an O vacancy near the interface of Hf0.5Zr0.5O2/SiO2 on Si(001), 0.1 Å into the amorphous Hf0.5Zr0.5O2 from interface 2, the first interface of SiO2 with Hf0.5Zr0.5O2, at a site bonded to 1 Si + 2 Zr; HISS (remark: one site in one model; one charge is only metastable; the glass itself may hold the carrier; not converged with the cell's size; the same calculation in HSE06 missed its lab check); transition level above valence band of Si (0/-1) 1.52 eV